Computed values

We ran HSE06@PBE on 2H-tungsten(IV) sulfide and found that its calculated E<sub>gap</sub> is 1.5 eV. When it is measured, the band gap is 1.4 eV (2H, bulk, indirect).
When RuIrCuPt in P4mm is calculated with RPBE, the calculated E<sub>gap</sub> is 0.0 eV.